DFT results

compound & space group & functional & result \\
\hline
Tl2MnCrS4 & Fddd & r2SCAN+rVV10 & Cr–S nearest-neighbor distance 2.17 Å; Mn–S nearest-neighbor distance 2.37 Å; Tl–S nearest-neighbor distance 3.20 Å \\
tetragonal YAu8 intermetallic & I4/mmm & DFT (r2SCAN) & nearest-neighbour Au–Au distance 2.88 Å; Y–Au nearest-neighbor distance 2.93 Å \\
hexagonal Zr2At3Br3 & P-62m & r2SCAN+rVV10 & Zr–Br nearest-neighbor distance 2.69 Å; Zr–At nearest-neighbor distance 3.02 Å \\
hexagonal Cr4GaC2P & P-6m2 & DFT (r2SCAN) & Cr–C nearest-neighbor distance 2.00 Å; Cr–P nearest-neighbor distance 2.41 Å; Cr–Ga nearest-neighbor distance 2.71 Å \\